C13H10N2O (P21)
functional: r2SCAN+rVV10
principal component of the electric field gradient at the oxygen site: 13.7 ×10²¹ V/m²
asymmetry parameter of the electric field gradient at O: 0.57
absolute value of eQV_zz/h at the oxygen nucleus: 8.50 MHz
maximum oxygen nuclear quadrupole resonance (NQR) frequency: 2.41 MHz

Ca2PdF6 (P4_2/mnm)
functional: r²SCAN
average atomic basin volume of calcium from Bader analysis: 11.9 Å^3
average atomic basin volume of palladium from Bader analysis: 15.5 Å^3
average atomic basin volume of fluorine from Bader analysis: 16.4 Å^3

Ra5HO4 (C2/m)
functional: r²SCAN
g(EF): 0.26 per eV per atom

Tl3AgMg2F9 (C2/m)
functional: r²SCAN
volume: 15 A^3/atom

SrCa2Al9 (R-3m)
functional: r²SCAN
average atomic basin volume of strontium from Bader analysis: 19.1 Å^3
average atomic basin volume of calcium from Bader analysis: 14.7 Å^3
average atomic basin volume of aluminum from Bader analysis: 22.3 Å^3

Rb3NaTh2S6 (C2/m)
functional: r2SCAN+rVV10
enthalpy of formation: -2.0 eV per atom

La2AlGe3 (Pmm2)
functional: r²SCAN
plasma frequency: 3.68 eV
root mean square (RMS) electron velocity on the Fermi surface: 4.82 ×10⁵ m/s
ρ0λ product: 19.0 ×10⁻¹⁶ Ω m²
min. plasma freq.: 2.86 eV
max. plasma freq.: 4.14 eV
resistivity–mean free path product along the best axis: 16.2 ×10⁻¹⁶ Ω m²

La9Al3O2 (P-3m1)
functional: r²SCAN
imaginary part of the dielectric constant due to interband transitions at 0.5 eV: 45
imaginary part of the dielectric constant due to interband transitions at 0.75 eV: 36
imaginary part of the dielectric constant due to interband transitions at 1 eV: 26
imaginary part of the dielectric constant due to interband transitions at 1.25 eV: 24
imaginary part of the dielectric constant due to interband transitions at 1.5 eV: 29
imaginary part of the dielectric constant due to interband transitions at 2 eV: 19